Simulation summary

| formula | symmetry | system | functional | remark | result |
|---|---|---|---|---|---|
| Zr | P63/mmc | Mn interstitial migration | PBEsol on r²SCAN geometries | not checked against measurements | dissolution energy of Mn at the rate-limiting saddle point (reference: bulk manganese) 1.49 eV |
| MoSi2 | I4/mmm | Mg interstitial migration | PBEsol on r²SCAN geometries | not checked against measurements; may not be converged with the cell's size | dissolution energy of Mg at the rate-limiting saddle point (reference: bulk magnesium) 7.96 eV |
| W | Pm-3n | Pd interstitial migration | PBEsol on r²SCAN geometries | not checked against measurements | dissolution energy of Pd at the rate-limiting saddle point (reference: bulk palladium) 7.69 eV |
| Mo2N | I41/amd | vanadium interstitial migration | optB86b-vdW on r²SCAN geometries | not checked against measurements; the host's order may not be its lowest; the perfect host can distort, which makes this less sure | dissolution energy of V at the rate-limiting saddle point (reference: bulk vanadium) 4.57 eV |